Computed values

We ran r²SCAN+rVV10 on CsRb2TlBi2 (No. 72) and found that its nearest neighbours (Tl–Bi) is 3.06 Å, its nearest neighbours (Rb–Bi) is 3.66 Å and its nearest neighbours (Cs–Bi) is 3.88 Å.
When CsKPH (No. 156) is calculated with r²SCAN+rVV10, the nearest neighbours (P–H) is 1.44 Å, the nearest neighbours (Cs–H) is 3.20 Å and the nearest neighbours (K–P) is 3.26 Å.
We ran r²SCAN on BaZn2Si2 (No. 139) and found that its nearest neighbours (Si–Si) is 2.44 Å, its nearest neighbours (Zn–Si) is 2.60 Å and its nearest neighbours (Ba–Zn) is 3.38 Å.
When γ-Ag9In4 is calculated with r²SCAN, the nearest neighbours (Ag–Ag) is 2.81 Å and the nearest neighbours (Ag–In) is 2.81 Å.
When MgIr2Zn3 (Cmmm) is calculated with r²SCAN, the nearest neighbours (Ir–Zn) is 2.52 Å and the nearest neighbours (Mg–Zn) is 2.62 Å.
We ran r²SCAN+U on Na2CaMoF8 (No. 47) and found that its nearest neighbours (Mo–F) is 2.03 Å, its nearest neighbours (Ca–F) is 2.26 Å and its nearest neighbours (Na–F) is 2.26 Å.
We ran r²SCAN on Ru3RhGa4 (Pmmm) and found that its nearest neighbours (Ru–Ga) is 2.58 Å and its nearest neighbours (Rh–Ga) is 2.60 Å.
When C12H14FeN4O6 (P-1) is calculated with r²SCAN+rVV10, the nearest neighbours (O–H) is 0.98 Å, the nearest neighbours (C–H) is 1.08 Å, the nearest neighbours (C–O) is 1.24 Å, the nearest neighbours (C–N) is 1.33 Å and the nearest neighbours (Fe–O) is 2.07 Å.
We ran r²SCAN on Pd9AuSb2 (No. 123) and found that its nearest neighbours (Pd–Sb) is 2.74 Å, its nearest neighbours (Pd–Pd) is 2.80 Å and its nearest neighbours (Pd–Au) is 2.83 Å.
We ran r²SCAN on Sr2Cu15Zn2 (R-3m) and found that its nearest neighbours (Cu–Cu) is 2.47 Å, its nearest neighbours (Zn–Zn) is 2.49 Å and its nearest neighbours (Sr–Cu) is 3.10 Å.
We ran r²SCAN+rVV10 on FrHo5S8 (C2/m) and found that its nearest neighbours (Ho–S) is 2.63 Å and its nearest neighbours (Fr–S) is 3.67 Å.
We ran r²SCAN on ScPtZn11 (No. 12) and found that its nearest neighbours (Zn–Zn) is 2.53 Å, its nearest neighbours (Pt–Zn) is 2.54 Å and its nearest neighbours (Sc–Zn) is 3.06 Å.
When K2PmYO4 (P2/m) is calculated with r²SCAN, the nearest neighbours (Y–O) is 2.31 Å, the nearest neighbours (Pm–O) is 2.37 Å and the nearest neighbours (K–O) is 2.78 Å.
We ran r²SCAN on Zr2NbAl (No. 63) and found that its nearest neighbours (Zr–Al) is 2.88 Å and its nearest neighbours (Zr–Nb) is 2.95 Å.
When TiTaO4 (No. 7) is calculated with r²SCAN+U, the nearest neighbours (Ta–O) is 1.89 Å and the nearest neighbours (Ti–O) is 1.98 Å.
We ran r²SCAN on FeNiPt2 (No. 139) and found that its nearest neighbours (Fe–Pt) is 2.65 Å and its nearest neighbours (Ni–Pt) is 2.65 Å.
When BaCa2Pd2 (C2/m) is calculated with r²SCAN, the nearest neighbours (Ca–Pd) is 2.90 Å and the nearest neighbours (Ba–Pd) is 3.41 Å.
When NiPt6Zn (No. 123) is calculated with r²SCAN, the nearest neighbours (Ni–Pt) is 2.72 Å, the nearest neighbours (Pt–Pt) is 2.72 Å and the nearest neighbours (Pt–Zn) is 2.74 Å.
When LaIrPO (No. 129) is calculated with r²SCAN, the nearest neighbours (La–O) is 2.36 Å and the nearest neighbours (Ir–P) is 2.37 Å.
When Nb10Ge6B (No. 162) is calculated with r²SCAN, the nearest neighbours (Nb–B) is 2.29 Å, the nearest neighbours (Nb–Ge) is 2.66 Å and the nearest neighbours (Nb–Nb) is 2.66 Å.
When CuNiI4 (No. 5) is calculated with r²SCAN+U+rVV10, the nearest neighbours (Ni–I) is 2.55 Å and the nearest neighbours (Cu–I) is 2.56 Å.
When Cs5RbI6 (No. 12) is calculated with r²SCAN+rVV10, the nearest neighbours (Rb–I) is 3.71 Å and the nearest neighbours (Cs–I) is 3.81 Å.
We ran r²SCAN on La5Co2Au2 (P-1) and found that its nearest neighbours (Co–Co) is 2.25 Å, its nearest neighbours (La–Co) is 2.90 Å and its nearest neighbours (La–Au) is 3.10 Å.
When YMnFeGe2 (I-4m2) is calculated with r²SCAN, the nearest neighbours (Fe–Ge) is 2.46 Å, the nearest neighbours (Mn–Ge) is 2.46 Å and the nearest neighbours (Y–Ge) is 3.09 Å.
We ran r²SCAN on ZrNiRhPd (No. 47) and found that its nearest neighbours (Ni–Pd) is 2.71 Å and its nearest neighbours (Zr–Rh) is 2.71 Å.
We ran r²SCAN+U on PbNiCr2O8 (No. 164) and found that its nearest neighbours (Cr–O) is 1.62 Å, its nearest neighbours (Ni–O) is 2.02 Å and its nearest neighbours (Pb–O) is 2.61 Å.
When Co6NiRh (No. 187) is calculated with r²SCAN, the nearest neighbours (Co–Co) is 2.42 Å, the nearest neighbours (Co–Ni) is 2.50 Å and the nearest neighbours (Co–Rh) is 2.52 Å.
When RhPd2Pt6 (No. 12) is calculated with r²SCAN, the nearest neighbours (Pd–Pt) is 2.74 Å, the nearest neighbours (Rh–Pt) is 2.75 Å and the nearest neighbours (Pt–Pt) is 2.76 Å.
When Rb2Pb3Br8 (No. 12) is calculated with r²SCAN+rVV10, the nearest neighbours (Pb–Br) is 2.95 Å and the nearest neighbours (Rb–Br) is 3.37 Å.
When Sc5BeAl4 (No. 123) is calculated with r²SCAN, the nearest neighbours (Sc–Be) is 2.74 Å and the nearest neighbours (Sc–Al) is 2.92 Å.
We ran r²SCAN+rVV10 on RbCuPaTe3 (Cmcm) and found that its nearest neighbours (Cu–Te) is 2.63 Å, its nearest neighbours (Pa–Te) is 3.05 Å and its nearest neighbours (Rb–Te) is 3.61 Å.
We ran r²SCAN on KGaAsH (No. 156) and found that its nearest neighbours (Ga–H) is 1.63 Å, its nearest neighbours (Ga–As) is 2.48 Å and its nearest neighbours (K–H) is 2.57 Å.